DFT results

When the (Co_Si + Si_Co) defect complex in orthorhombic CoSi2 (space group Cmce) (charge: 0) is calculated with r2SCAN, the energy to exchange two nearby atoms is 2.78 eV.
When the (W_Zr + Zr_W) defect complex in trigonal ZrW2O8 (space group P-3m1) (charge: 0) is calculated with r2SCAN+rVV10, the energy to exchange two nearby atoms is 3.12 eV.
We ran r2SCAN+rVV10 on the (As_Sb + Sb_As) defect complex in monoclinic ordered CdSnSb0.5As1.5 (space group C2) (charge: 0) and found that its energy to exchange two nearby atoms is -0.04 eV.
When the (Nb_Pt + Pt_Nb) defect complex in D0a NbPt3 (charge: 0) is calculated with r2SCAN, the energy to exchange two nearby atoms is 2.29 eV.
We ran r2SCAN on Al and Cu on each other's sites in chalcopyrite CuAlS2 (space group I-42d) (charge: 0) and found that its energy to exchange two nearby atoms is 1.47 eV.
When the (Ag_In + In_Ag) defect complex in monoclinic Ag3In2(PO4)3 (space group C2/c) (charge: 0) is calculated with r2SCAN, the energy to exchange two nearby atoms is 0.64 eV.
When the (Pt_Sn + Sn_Pt) defect complex in hexagonal Pt2Sn3 (space group P63/mmc) (charge: 0) is calculated with r2SCAN, the energy to exchange two nearby atoms is 2.12 eV.
We ran r2SCAN on the (O_Pb + Pb_O) defect complex in minium (Pb3O4) (charge: 0) (remark: ends as another defect, in which an exchanged atom lies far from the site that it was given) and found that its energy to exchange two nearby atoms is 5.57 eV.
When Ag and Pd on each other's sites in Pd5AgP (space group P4/mmm) (charge: 0) is calculated with r2SCAN, the energy to exchange two nearby atoms is 0.09 eV.
When the (Ge_Hf + Hf_Ge) defect complex in ZrSi2-type HfGe2 (charge: 0) is calculated with r2SCAN, the energy to exchange two nearby atoms is 3.18 eV.
We ran r2SCAN on Sc and Zr on each other's sites in ScZr4Se8 (space group R-3m) (charge: 0) and found that its energy to exchange two nearby atoms is -0.15 eV.
We ran r2SCAN on the (Ni_Pd + Pd_Ni) defect complex in tetragonal NiPd4 (space group I4/mmm) (charge: 0) and found that its energy to exchange two nearby atoms is 0.26 eV.